Calculations on dissociation of adsorbed C<sub>2</sub>H<sub>2</sub> into CHC* and H* on Si-terminated NiSi<sub>2</sub>(111) with harmonic transition-state theory on RPBE//rev-vdW-DF2 yield a decadic logarithm of the forward rate coefficient in s⁻¹ at 200 °C of -0.8, a decadic logarithm of the forward rate coefficient in s⁻¹ at 300 °C of 1.7, a decadic logarithm of the forward rate coefficient in s⁻¹ at 400 °C of 3.5, a log10 of the reverse rate constant in s⁻¹ at 300 °C, per site at unit coverages of 7.2 and a log10 of the reaction probability per gas-surface collision at 300 °C of -4.9. With harmonic transition-state theory on rev-vdW-DF2, we obtain for the reaction Ni(dmap)* → Ni(CH3N(CH3)CH2C(CH3)O)* + H* on Ni/Si-terminated NiSi(010) (axes b < a < c) (dmap: 1-dimethylamino-2-propoxide) (remark: this method missed its lab check on barriers; the barrier may be too low, as DFT didn't follow the whole path) a decadic logarithm of the forward rate coefficient in s⁻¹ at 200 °C of -1.1, a decadic logarithm of the forward rate coefficient in s⁻¹ at 300 °C of 1.4, a decadic logarithm of the forward rate coefficient in s⁻¹ at 400 °C of 3.2 and a log10 of the reverse rate constant in s⁻¹ at 300 °C, per site at unit coverages of 2.5. Calculations on the reaction CCCC* → 2 C2* on Al-terminated RuAl(100) with harmonic transition-state theory on rev-vdW-DF2 (remark: this method missed its lab check on barriers) yield a decadic logarithm of the forward rate coefficient in s⁻¹ at 200 °C of 7.0, a decadic logarithm of the forward rate coefficient in s⁻¹ at 300 °C of 8.1, a decadic logarithm of the forward rate coefficient in s⁻¹ at 400 °C of 8.8 and a log10 of the reverse rate constant in s⁻¹ at 300 °C, per site at unit coverages of 7.8. Calculations on the reaction CHCHCCH* → CHCCHC* + H* on Cu(111) with harmonic transition-state theory on RPBE//rev-vdW-DF2 yield a decadic logarithm of the forward rate coefficient in s⁻¹ at 200 °C of -4.1, a decadic logarithm of the forward rate coefficient in s⁻¹ at 300 °C of -1.1, a decadic logarithm of the forward rate coefficient in s⁻¹ at 400 °C of 1.1 and a log10 of the reverse rate constant in s⁻¹ at 300 °C, per site at unit coverages of 7.4. With harmonic transition-state theory on r2SCAN+rVV10//rev-vdW-DF2, we obtain for the reaction CH<sub>3</sub>C(CH<sub>2</sub>)CH<sub>3</sub>* → CH<sub>3</sub>C(CH<sub>2</sub>)CH<sub>2</sub>* + H* on Ru/Si-terminated CsCl-type RuSi(110) (remark: the same calculation in rev-vdW-DF2 missed its lab check on barriers) a decadic logarithm of the forward rate coefficient in s⁻¹ at 200 °C of 4.2, a decadic logarithm of the forward rate coefficient in s⁻¹ at 300 °C of 5.6, a decadic logarithm of the forward rate coefficient in s⁻¹ at 400 °C of 6.6, a log10 of the reverse rate constant in s⁻¹ at 300 °C, per site at unit coverages of 5.8 and a log10 of the reaction probability per gas-surface collision at 300 °C of -3.8. With harmonic transition-state theory on RPBE//rev-vdW-DF2, we obtain for the Langmuir–Hinshelwood step cyclo[C(CHCH)CHCHCHCH](a) + O(a) → cyclo[C(CHC)CHCHCHCH](a) + OH(a) over Ru(10-11) a base-10 logarithm of the per-site forward rate constant in s⁻¹ at 200 °C and unit coverages of -1.2, a base-10 logarithm of the per-site forward rate constant in s⁻¹ at 300 °C and unit coverages of 1.3, a base-10 logarithm of the per-site forward rate constant in s⁻¹ at 400 °C and unit coverages of 3.1 and a log10 of the reverse rate constant in s⁻¹ at 300 °C, per site at unit coverages of 3.0. Calculations on dissociation of adsorbed CH<sub>3</sub>C(CH<sub>2</sub>)N into CH<sub>3</sub>C(CH)N* and H* on Al-terminated Al<sub>3</sub>Ta(110) with harmonic transition-state theory on RPBE//rev-vdW-DF2 yield a decadic logarithm of the forward rate coefficient in s⁻¹ at 200 °C of -0.4, a decadic logarithm of the forward rate coefficient in s⁻¹ at 300 °C of 1.9, a decadic logarithm of the forward rate coefficient in s⁻¹ at 400 °C of 3.5 and a log10 of the reverse rate constant in s⁻¹ at 300 °C, per site at unit coverages of 4.1. Calculations on *Mo(CH<sub>2</sub>CHCHCH<sub>2</sub>)<sub>3</sub> → *Mo(CH<sub>2</sub>CHCHCH<sub>2</sub>)<sub>2</sub>(CH<sub>2</sub>CHCHCH) + *H over Mo(110) with harmonic transition-state theory on optB88-vdW//rev-vdW-DF2 (remark: the same calculation in rev-vdW-DF2 missed its lab check on barriers; the barrier may be far too high, as the path may not begin at the reactant's lowest pose) yield a decadic logarithm of the forward rate coefficient in s⁻¹ at 200 °C of -26.7, a decadic logarithm of the forward rate coefficient in s⁻¹ at 300 °C of -19.8, a decadic logarithm of the forward rate coefficient in s⁻¹ at 400 °C of -14.9, a log10 of the reverse rate constant in s⁻¹ at 300 °C, per site at unit coverages of -30.2 and a log10 of the reaction probability per gas-surface collision at 300 °C of 0.0. Calculations on *CH<sub>2</sub>CHCHCH<sub>2</sub> → *CH<sub>2</sub>CHCCH<sub>2</sub> + *H over Rh(111) with harmonic transition-state theory on r2SCAN+rVV10//rev-vdW-DF2 (remark: the same calculation in rev-vdW-DF2 missed its lab check on barriers; the slab's lower magnetic state isn't used) yield a decadic logarithm of the forward rate coefficient in s⁻¹ at 200 °C of 9.8, a decadic logarithm of the forward rate coefficient in s⁻¹ at 300 °C of 10.3, a decadic logarithm of the forward rate coefficient in s⁻¹ at 400 °C of 10.7, a log10 of the reverse rate constant in s⁻¹ at 300 °C, per site at unit coverages of 8.6 and a log10 of the reaction probability per gas-surface collision at 300 °C of 0.0. Calculations on the reaction NiO(Cp)* → NiO* + (Cp)* on Ni(111) with harmonic transition-state theory on r2SCAN+rVV10//rev-vdW-DF2 (remark: the same calculation in rev-vdW-DF2 missed its lab check on barriers) yield a decadic logarithm of the forward rate coefficient in s⁻¹ at 200 °C of 8.2, a decadic logarithm of the forward rate coefficient in s⁻¹ at 300 °C of 9.1, a decadic logarithm of the forward rate coefficient in s⁻¹ at 400 °C of 9.7 and a log10 of the reverse rate constant in s⁻¹ at 300 °C, per site at unit coverages of 10.0. With harmonic transition-state theory on rev-vdW-DF2, we obtain for *SiFN(CH<sub>3</sub>)<sub>2</sub> → *N(CH<sub>3</sub>)<sub>2</sub> + *SiF on the Si-terminated (111) facet of CoSi<sub>2</sub> (remark: this method missed its lab check on barriers) a decadic logarithm of the forward rate coefficient in s⁻¹ at 200 °C of 8.2, a decadic logarithm of the forward rate coefficient in s⁻¹ at 300 °C of 9.1, a decadic logarithm of the forward rate coefficient in s⁻¹ at 400 °C of 9.6 and a log10 of the reverse rate constant in s⁻¹ at 300 °C, per site at unit coverages of 10.0. With harmonic transition-state theory on optB88-vdW//rev-vdW-DF2, we obtain for the splitting of the IrCl adsorbate into iridium and chlorine adatoms on the silicon-terminated (011) face of IrSi (unit-cell edges b < a < c) (remark: the same calculation in rev-vdW-DF2 missed its lab check on barriers) a decadic logarithm of the forward rate coefficient in s⁻¹ at 200 °C of 8.6, a decadic logarithm of the forward rate coefficient in s⁻¹ at 300 °C of 9.3, a decadic logarithm of the forward rate coefficient in s⁻¹ at 400 °C of 9.7 and a log10 of the reverse rate constant in s⁻¹ at 300 °C, per site at unit coverages of 9.9. With harmonic transition-state theory on optB88-vdW//rev-vdW-DF2, we obtain for the reaction Al(CH3CH(CH2)CH3)2* + Co(tmeda)Cl2* → Al(CH3CH(CH2)CH3)2Cl* + Co(tmeda)Cl* on Al/Co-terminated CoAl(110) (tmeda: tetramethylethylenediamine) (remark: the same calculation in rev-vdW-DF2 missed its lab check on barriers; close to its periodic image, so may depend on the cell's size; no saddle, as the path falls straight to the products) a base-10 logarithm of the per-site forward rate constant in s⁻¹ at 200 °C and unit coverages of 13.0, a base-10 logarithm of the per-site forward rate constant in s⁻¹ at 300 °C and unit coverages of 13.1, a base-10 logarithm of the per-site forward rate constant in s⁻¹ at 400 °C and unit coverages of 13.1 and a log10 of the reverse rate constant in s⁻¹ at 300 °C, per site at unit coverages of 7.7. Calculations on Al–Cl bond cleavage in Al(CH<sub>3</sub>CH(CH<sub>3</sub>)O)Cl* to give Al(CH<sub>3</sub>CH(CH<sub>3</sub>)O)* + Cl* on Al-terminated γ-TiAl(110) with harmonic transition-state theory on optB88-vdW//rev-vdW-DF2 (remark: the same calculation in rev-vdW-DF2 missed its lab check on barriers) yield a decadic logarithm of the forward rate coefficient in s⁻¹ at 200 °C of 4.0, a decadic logarithm of the forward rate coefficient in s⁻¹ at 300 °C of 5.7, a decadic logarithm of the forward rate coefficient in s⁻¹ at 400 °C of 6.8 and a log10 of the reverse rate constant in s⁻¹ at 300 °C, per site at unit coverages of 12.3. With harmonic transition-state theory on RPBE//rev-vdW-DF2, we obtain for the elementary step IrCl(CO)<sub>2</sub>* → IrCl(CO)* + CO* on Ir(111) in the presence of 3.9 preadsorbed CO per nm² (slab cell with a surface area of 1.03 nm²) (remark: the barrier may be too high, as the path starts above the reactants' lowest state) a decadic logarithm of the forward rate coefficient in s⁻¹ at 200 °C of 6.2, a decadic logarithm of the forward rate coefficient in s⁻¹ at 300 °C of 7.4, a decadic logarithm of the forward rate coefficient in s⁻¹ at 400 °C of 8.1 and a log10 of the reverse rate constant in s⁻¹ at 300 °C, per site at unit coverages of 5.8. Calculations on the splitting of surface-bound NH into adsorbed hydrogen and nitrogen atoms on Al/Rh-terminated RhAl(110) with harmonic transition-state theory on r2SCAN+rVV10//rev-vdW-DF2 (remark: the same calculation in rev-vdW-DF2 missed its lab check on barriers) yield a decadic logarithm of the forward rate coefficient in s⁻¹ at 200 °C of -4.9, a decadic logarithm of the forward rate coefficient in s⁻¹ at 300 °C of -1.8, a decadic logarithm of the forward rate coefficient in s⁻¹ at 400 °C of 0.5 and a log10 of the reverse rate constant in s⁻¹ at 300 °C, per site at unit coverages of 2.5.